Computed values

| Formula | Symmetry | Case | Functional | Remark | Result |
|---|---|---|---|---|---|
| ZrGa₂Al | P4/mmm | - | GGA-PBEsol | - | V/N 17 A^3/atom |
| KMg₄Sb₃ | P4/mmm | - | GGA-PBEsol | without LO-TO splitting | highest Γ-point phonon frequency 273 cm-1 |
| K₂BaTa₂O₇ | I4/mmm | at p = 4 GPa | GGA-PBEsol | - | lowest zone-center optical phonon frequency (negative if imaginary) 71.52 cm-1 |
| Ag₂HgGeS₂Te₂ | C2 | -1.5% strain applied along the [010] axis | LDA | - | V/N 26 A^3/atom |
| Gd2Ir3Ga | R-3m | - | GGA-PBEsol | - | cell length a 5.517 Å; c lattice constant 12.03 Å; mass density 15.09 g/cc; mean nearest-neighbour (NN) spacing 2.694 Å; mean nearest-neighbour (NN) distance of gadolinium for a coordination number of 16 3.154 Å |
| Ti₃Ru₂Ga | P4/mmm | - | MACE-MPA-0 (machine-learned potential) | without LO-TO splitting | highest Γ-point phonon frequency 278 cm-1 |
| CdCu₂Zn₄ | I4/mmm | - | r²SCAN | - | mass density 8.209 g/cc; mean nearest-neighbour (NN) spacing 2.542 Å; cell length a 6.411 Å; c lattice constant 4.932 Å; mean Cd-site bond distance (CN = 20) 3.141 Å |
| HfMoSi₂C₄ | P3m1 | +1% isotropic strain within the (0001) plane | r²SCAN | - | cell length a 3.256 Å; c lattice constant 10.90 Å; mass density 6.280 g/cc; mean nearest-neighbour (NN) spacing 1.946 Å; shortest Si–neighbor distance in the first coordination shell 1.840 Å; distance from silicon to the furthest atom in its first coordination sphere 1.975 Å |
| Ca2MoInN | P4/mmm | - | HSE06 | - | mean density of states in a window of roughly ±0.2 eV centred on EF 0.354 states/eV per atom; spin polarization around the Fermi energy -32.63 %; G_Hill 49.06 GPa; E_VRH 117.2 GPa; c11 111.4 GPa; c12 -7.24 GPa |
| ordered Ga₀.₇₅Al₀.₂₅P₀.₂₅As₀.₇₅ | Pmm2 | -1.5% isotropic strain within the (001) plane | GGA-PBEsol | without LO-TO splitting | highest Γ-point phonon frequency 420 cm-1 |
| InGaS3 | Cmc21 | -0.75% biaxial strain in the (010) plane | PET-OMat-S+D3(BJ) (machine-learned potential) | - | energy relative to the unstrained structure 0.986 meV/atom; average in-plane stress (tensile positive) -0.961 GPa |
| Zr2PdNiZn2In2 | P-4m2 | - | HISS | - | theoretical band gap 0.0 eV |